First-principles data

gaseous Si2H3, name: disilenyl radical by ωB97M-V//ωB97X-D3(BJ) (remark: not checked against measurements) => vertical ionization potential 8.35 eV, vertical electron affinity 2.04 eV, vertical electron detachment energy of the anion 2.18 eV